Simulation summary

1. Pca2₁ Hf0.5Zr0.5O2 with 3.12% Ca on cation sites, compensated by vacancies on 1.56% of O sites, (111) film, biaxial strain ε = 0%, one quasi-random cation arrangement in a Zr16Hf15CaO63 cell: r2SCAN+rVV10 ECN of Ca 6.0, average bond distance of Ca to its bonded neighbors 2.299 angstrom, ECN of Hf 6.7, average bond distance of Hf to its bonded neighbors 2.129 angstrom, ECN of Zr 6.6, average bond distance of Zr to its bonded neighbors 2.143 angstrom
2. calcium-doped ZrO2, antipolar orthorhombic phase (Pbca), 3.12% of cation sites doped, 1.56% of oxygen sites vacant as compensation, epitaxially strained to the (001) plane of the polar phase at +3% biaxial strain, in its own lowest-energy orientation, single Zr31CaO63 SQS: r2SCAN+rVV10 ECN of Ca 6.0, average bond distance of Ca to its bonded neighbors 2.343 angstrom, ECN of Zr 6.6, average bond distance of Zr to its bonded neighbors 2.163 angstrom, ECN of O 3.4, average bond distance of O to its bonded neighbors 2.163 angstrom
3. Pca2₁ HfO2 with 3.12% Ca on cation sites, compensated by vacancies on 1.56% of O sites, (111) film, biaxial strain ε = +2%, one quasi-random cation arrangement in a Hf31CaO63 cell: r2SCAN+rVV10 ECN of Ca 5.9, average bond distance of Ca to its bonded neighbors 2.313 angstrom, ECN of Hf 6.6, average bond distance of Hf to its bonded neighbors 2.137 angstrom, ECN of O 3.4, average bond distance of O to its bonded neighbors 2.140 angstrom
4. Pca2₁ HfO2 with 6.25% Ca on cation sites, compensated by vacancies on 3.12% of O sites, (111) film, biaxial strain ε = -2%, one quasi-random cation arrangement in a Hf30Ca2O62 cell: r2SCAN+rVV10 ECN of Ca 5.9, average bond distance of Ca to its bonded neighbors 2.286 angstrom, ECN of Hf 6.6, average bond distance of Hf to its bonded neighbors 2.111 angstrom, ECN of O 3.4, average bond distance of O to its bonded neighbors 2.115 angstrom